fluorine diffusion along the Σ11 (113)[1-10] symmetric tilt grain boundary in face-centered cubic rhodium was studied in r2SCAN (remark: this method missed its lab check), where its E_seg relative to the most stable bulk Rh site (negative = bound) equals -0.81 eV.
The reaction HF(g) → HF(surface, split or whole) on GaN(10-10), with one NH2 on each top Ga and one H on each top N, after adsorbing 1.0 HF per nm² (0.99 nm² cell) was studied in HSE06//r2SCAN+rVV10 (remark: not checked against measurements), where its mean ΔE_rxn from zero up to this coverage equals -1.21 eV.
An O atom (bonded to 3 In and 1 Zn at 1.98 to 2.52 Å) in amorphous In-Zn oxide (In:Zn = 2:1) (defect-free, quenched sample 8) was studied in r2SCAN with semicore states (remark: such values missed their lab check; a learned potential made the glass), where its ¹⁷O C_Q equals -2.94 MHz.
the step N₂H₄* → NH₂NH* + H* on DMBD-precovered Ru(10-15) (1.2 DMBD/nm²) (1.69 nm² cell, dmbd: 2,3-dimethylbutadiene) was studied in optB88-vdW//rev-vdW-DF2 (remark: not checked against measurements), where its ΔE of reaction with adsorbates at infinite separation equals -0.52 eV.
The complex formed by scandium on the silicon site and a silicon-on-carbon antisite in 4H-SiC (4H polytype, charge +3, on the Si site with 4 C at 1.88 to 1.89 Å and the C site with 4 Si at 1.89 Å, atom: Si with 4 C at 1.82 to 1.91 Å, 1 Sc at 2.30 Å and 3 Si at 2.40 to 2.44 Å, part of the defect) was studied in r2SCAN, where its ground-state Bader charge of Si equals 2.71 e.
Mg-Mo co-doped wurtzite AlN with 6.25% Mg and 2.08% Mo on the cation sites (cell and ions relaxed to zero stress, single Al₄₄Mg₃MoN₄₈ SQS cell) was studied in HSE06 on r2SCAN+rVV10 geometries (remark: this method missed its lab check), where its calculated energy gap (counting any defect levels) equals 2.3 eV.
Within r2SCAN, MgAl2O4 in Fd-3m (spinel structure, in tension along [111], other stresses relaxed) is found to have an ε_trans along [1-10] at ε_axial = +1% of -0.2 %, an ε_trans along [1-10] at ε_axial = +2.5% of -0.5 %, an ε_trans along [1-10] at ε_axial = +5% of -0.8 %, an ε_trans along [1-10] at ε_axial = +7.5% of -1.2 %, an ε_trans along [1-10] at ε_axial = +10% of -1.4 % and an ε_trans along [1-10] at ε_axial = +12.5% of -1.6 %.
Within B3LYP-D4/C-PCM, the first intermediate in the aqueous cleavage of the Si-N bond of Si(OH)2F-NHSiH3 (a cluster model of silicon nitride) by OH⁻ with N(CH3)4⁺ (3 further explicit waters, etchant at 1 mol/L, its parts already together, associative path; at this point: adduct) is found to have a r(Si–N_leaving) of 1.735 angstrom.
Within r2SCAN, an O atom (bonded to 2 In and 1 Ga; 3.34 Å from the defect) at interstitial H (charge +1; as a hydroxyl; nearest metals In at 2.7 Å, In at 2.7 Å, In at 2.8 Å, Ga at 3.0 Å and Ga at 3.4 Å) in amorphous In-Ga-O with In:Ga = 1:1 (remark: not checked against measurements; a learned potential made the glass; without the cell's charged background, about 0.2 eV higher per unit of positive charge; with the core hole its sign may differ) is found to have an initial-state O 1s core-level binding energy shift relative to the O average in the defect-free film of -0.04 eV and an initial-state O 1s core-level shift (CLS) from the same atom's binding energy in the pristine structure of 0.12 eV.
Within r2SCAN, an O atom (bonded to 4 In; 3.31 Å from the defect) at an O vacancy (charge 0; the missing O was bonded to 4 In; nearest metals In at 1.7 Å, In at 2.0 Å, In at 2.3 Å, In at 2.7 Å and In at 3.4 Å) in amorphous In₂O₃ (a-In₂O₃) (remark: not checked against measurements; a learned potential made the glass; with the core hole its sign may differ) is found to have an initial-state O 1s core-level binding energy shift relative to the O average in the defect-free film of 0.33 eV and an initial-state O 1s core-level shift (CLS) from the same atom's binding energy in the pristine structure of -0.02 eV.
Within rev-vdW-DF2, the reaction 3 W(s) + AlH3(N(CH3)3)(g) → AlN(s) + 3 WC(s) + 6 H2(g) (remark: this method missed its lab check, putting depositions too far uphill) is found to have a ZPE-uncorrected reaction energy (electronic energies only) of -3.21 eV, a free energy change of the reaction at 200 °C, 1 bar of each gas of -6.76 eV, a free energy change of the reaction at 300 °C, 1 bar of each gas of -7.28 eV and a free energy change of the reaction at 400 °C, 1 bar of each gas of -7.81 eV.
Within BEEF-vdW on rescaled rev-vdW-DF2 geometries, substitutional Zn at the Mo site 2.3 Å below the Mo/Si-terminated (110) surface of tetragonal MoSi₂ (remark: the same calculation in rev-vdW-DF2 missed its lab check on pure metals) is found to have a substitutional energy of Zn at the Mo site (μ_Zn and μ_Mo from the pure solids) of 3.52 eV and an E_segr from a like site at 4.6 Å depth to this site (negative if exothermic) of -0.28 eV.
An O atom (bonded to 3 In and 1 Ga; 3.45 Å from the defect) at an O vacancy holding one H (charge +1; as H on metal; the missing O was bonded to 2 In and 2 Zn; nearest metals In at 1.9 Å, Zn at 2.0 Å, Zn at 2.4 Å, In at 2.6 Å and Ga at 3.5 Å) in a-InGaZnO (In:Ga:Zn = 5:1:3) was studied in r2SCAN (remark: not checked against measurements; a learned potential made the glass; without the cell's charged background, about 0.2 eV higher per unit of positive charge; with the core hole its sign may differ), where its initial-state O 1s core-level binding energy shift relative to the O average in the defect-free film equals -0.43 eV and its initial-state O 1s core-level shift (CLS) from the same atom's binding energy in the pristine structure equals -0.13 eV.
single Sr atom on freestanding 1H-phase NbS₂ monolayer with two S vacancies on opposite faces at nearest sites (transition-state structure for through-plane migration across the sheet) was studied in rev-vdW-DF2, where its d⊥ from the sheet mid-plane equals 0.02 angstrom, its Sr Bader charge equals 1.29 e, its Hirshfeld spin moment of Sr equals 0.00 Bohr magnetons, its total spin moment M_tot equals 0.0 Bohr magnetons, its shortest strontium–sulfur distance equals 2.77 angstrom and its shortest strontium–niobium distance equals 3.12 angstrom.
Within r2SCAN, a Ga atom (bonded to 5 O; 2.31 Å from the defect) at interstitial H (charge -1; as a hydroxyl; nearest metals Ga at 2.3 Å, Ga at 2.5 Å, Ga at 2.5 Å, Ga at 2.6 Å and In at 3.0 Å) in amorphous In-Ga-O with In:Ga = 1:2 (remark: such values missed their lab check; a learned potential made the glass; metals trap two of the electrons, and in HSE06 such forms are almost never as stable as charge +1; includes a lasting rearrangement of the glass) is found to have a ⁷¹Ga quadrupole coupling C_Q (eQV_zz/h) of 16.1 MHz and a η (EFG) of 0.83.
An O atom (neighbours Ga at 1.83 Å (which has 4 O), Ga at 1.85 Å (4 O), Zn at 2.06 Å (4 O)) in amorphous InGaZnO4 of low density (5.53 g/cm³) (defect-free, quenched sample 8, 1 eV broadening, energy scale calibrated to ZnO's measured peak) was studied in LAK with a full core hole on r2SCAN geometries (remark: such values missed their lab check; a learned potential made the glass), where its leading-edge position of the O K-edge XAS at σ_abs = 0.25 Mb equals 532.41 eV, its center of gravity of the O K-edge absorption from 528 to 548 eV equals 538.69 eV, its O K-edge NEXAFS peak position (1st of 3) equals 534.4 eV, its energy of the 2nd of 3 peaks in the O K-edge XANES equals 537.6 eV and its E_peak (O K-edge absorption, peak 3 of 3) equals 545.2 eV.
A W atom (in Cl3OW; bonded to O and 3 Cl, and to 2 Mo of the surface) of reacted WOCl4 (split into Cl3OW (on Mo) and Cl (on Mo)) on pristine Mo(110) (adsorbate coverage of 0.89 per nm²) was studied in PBEsol ΔSCF on r2SCAN+rVV10 geometries (remark: not checked against measurements; other products may be lower; less sure for a transition metal in a compound), where its ΔBE(W 4f7/2) vs. W bonded to O and 4 Cl in WOCl₄(g) (adsorbate-free surface work function added) equals -5.69 eV.
gaseous ScH(iPr)2 (name: hydridodiisopropylscandium) was studied in binary-encounter-Bethe (BEB) theory on G0W0 levels//ωB97X-D3(BJ) (remark: not checked against measurements), where its total electron impact ionisation cross-section at 8 eV equals 0.0728 Å², its total electron impact ionisation cross-section at 10 eV equals 1.23 Å², its total electron impact ionisation cross-section at 12 eV equals 2.49 Å², its total electron impact ionisation cross-section at 15 eV equals 5.02 Å², its total electron impact ionisation cross-section at 20 eV equals 10.3 Å² and its total electron impact ionisation cross-section at 30 eV equals 17.5 Å².
Within LAK on r2SCAN geometries, an O atom (bonded to 3 Ga at 1.80 to 1.97 Å) in amorphous In-Ga-Zn oxide (In:Ga:Zn = 1:2:1) (defect-free, quenched sample 8) (remark: such values missed their lab check; a learned potential made the glass) is found to have a ¹⁷O C_Q of 5.28 MHz.
Within r2SCAN, the recoil ejection of F from the surface of (110) surface of tungsten, initially bare, with 14.2 fluorine atoms added per square nanometer (F recoil perpendicular to and away from the surface, outermost site, 2 F–W surface bonds, cell area 0.85 nm², 0 K) (remark: this method missed its lab check on differences between elements' cohesive energies) is found to have a neutral F removal energy at frozen geometry of 5.31 eV.
Within PBEsol on r2SCAN geometries, dissolved Mg in MoN in Pnma (Δμi ≤ 0 and vacancy E_f ≥ 0 as the only bounds on the rich limits, no limits from other compounds) (remark: not checked against measurements; the perfect host can distort, which makes this less sure; this route is in doubt) is found to have an equilibrium activation energy for diffusion by the interstitial mechanism, relative to its most stable site (Mo-rich limit) of 10.25 eV and an equilibrium activation energy for diffusion by the interstitial mechanism, relative to its most stable site (N-rich limit) of 11.32 eV.
the gas-phase reaction Ru(C2H5)Cp(CO)2 + Si(OH)(OSiH3)3 → Ru(C2H5)(OH)(CO)2 + Si(OSiH3)3(cyclo[CHCHCHCHCH]) (second reactant: a molecular model of a lone silanol; surface modeled: silica) was studied in ωB97M-V//ωB97X-D3(BJ) (remark: not checked against measurements; another of the model's groups binds in the highest saddle, which may lie too low), where its H(TS) − ΣH(isolated starting reactants) at 298 K for step 2 of 2 on the singlet path equals 171.2 kJ/mol.
The reaction O-SnMe3* + H2O → O-SnMe2(OH)* + CH4 (co-reactant's ligand exchange; following O-H* + SnMe4 → O-SnMe3* + CH4; the grafted Sn is bonded to one O of the surface) on hydroxylated beta-Ga₂O₃ (010) surface with 5.8 terminal and 5.8 bridging OH groups per square nanometre (surface cell area 1.37 nm²) was studied in r2SCAN+rVV10 (remark: this method missed its lab check on barriers), where its activation barrier relative to the adsorbed state equals 1.37 eV, its energy of the transition state above the separated reactants equals 0.35 eV and its reverse activation energy from the adsorbed products equals 1.63 eV.
the aqueous cleavage of the Si-O bond of SiF3-OAl(OH)3⁻ (a cluster model of a silicate of Al) by acid hydrolysis with H3O⁺ (3 additional explicit H₂O, etchant at 1 mol L⁻¹, associative reaction path) was studied in LC-ωPBE-D3(BJ)/SMD//B3LYP-D4 (remark: this method missed its lab check; the metal has fewer neighbors than in many solids, so may react far more easily than its film; the metal may hold too few waters; forms with a further bridge, which can be much lower, were left out), where its effective activation Gibbs energy at 25 °C (maximum rise above the lowest preceding minimum, reactants included) equals 46.2 kJ/mol and its log10 k (Eyring, per bond, k in s⁻¹, 25 °C, 1 M etchant) equals 4.7.
Within PBEsol, C substituting for Si at the metastable form of the coincidence interface of Si-terminated NiSi2(111) with O-terminated α-quartz SiO2(0001) (areal solute density 1/0.88 nm⁻², commensurate 7:4 surface cells, θ = 19.1°, ε(SiO₂) = 2.4%, 2.4%) (remark: the same calculation in r2SCAN missed its lab check; an idealized interface, with no sites tried inside the SiO2; the partner has distorted; the clean interface may be only metastable; a lower, rearranged form isn't counted; may depend strongly on the coverage; the conductor would break within itself first; the fracture surfaces are metastable; the bare oxygen-rich face may have a lower form) is found to have a Rice-Wang strengthening energy per solute atom (positive = strengthening, negative = embrittling), solute remaining on the NiSi₂ surface of -0.20 eV.
Within optB88-vdW//rev-vdW-DF2, SiH₃Cl adsorbate on tetragonal WSi₂(112) (Si termination) precovered with CH₃ at 4.8 nm⁻² (1.24 nm² surface supercell) (remark: the same calculation in rev-vdW-DF2 missed its lab check on clean surfaces) is found to have an Ead (negative = bound) of -0.31 eV and a change in E_ads with respect to the pristine surface (positive = less strongly bound) of 0.08 eV.
Within rev-vdW-DF2//r2SCAN+rVV10, the etch step *PdBr + *Br → PdBr2(g) (the Pd is an adatom, and takes Br from the terrace) on Pd(111) with 1.0 Br per nm² on its terrace (1.05 nm² cell) (remark: not checked against measurements; a higher saddle may lie on the way; another form of the site takes a further ligand with no barrier; its electronic state is in doubt; the open-shell product is less sure; the saddle may be that of another motion) is found to have a highest overall barrier between any state and a later state, with the desorption step counted of 3.89 eV.
Within rev-vdW-DF2, the reaction Hf(MeCp)2(CH3)* → Hf(MeCp)2* + CH3* on Hf/N-terminated HfN(100) (remark: this method missed its lab check) is found to have a transition-state energy relative to the adsorbed reactant of 0.62 eV.
Within r2SCAN-D4//ωB97X-D3(BJ), gaseous MnCp(CO)(SMe2) (name: carbonyl(cyclopentadienyl)(dimethyl sulfide)manganese) (remark: not checked against measurements; a ground state's spin is unsure; this method's vertical and adiabatic electronic energies are in an impossible order, so at least one is poor) is found to have an AIE of 6.35 eV.
Within HSE06 on r2SCAN geometries, an O atom (bonded to 3 In; 3.35 Å from the defect) at interstitial H (charge -1; as a hydroxyl; nearest metals Zn at 2.5 Å, Zn at 2.6 Å, Ga at 2.6 Å, Zn at 2.7 Å and Zn at 3.0 Å) in a-InGaZnO (In:Ga:Zn = 5:1:6) (remark: such values missed their lab check; a learned potential made the glass; it may ionize in a larger cell; metals trap two of the electrons, and in HSE06 such forms are almost never as stable as charge +1; includes a lasting rearrangement of the glass) is found to have a ¹⁷O C_Q of 5.98 MHz.
Within r2SCAN, rhenium diffusing interstitially in TaN in P-62m (remark: not checked against measurements) is found to have a migration barrier Em (∥ [001]) of 2.48 eV and an Em (3D) of 3.11 eV.
Within ωB97M-V//r2SCAN+rVV10, the reaction Si(HCOO)* + HCOOH(g) → Si(HCOO)2* + H* (on O) at a top Si atom (originally bonded to 4 O) on amorphous SiO2 with 1.4 free OH per nm² (1.45 nm² cell) (remark: not checked against measurements; a state may be metastable; another Si also takes a fifth neighbour, which the equation doesn't show; one patch of a glass that a learned potential made; the site is in a strained three-membered ring; the surface is metastable, as it has a lower form) is found to have a reaction energy of ligand uptake of -0.60 eV.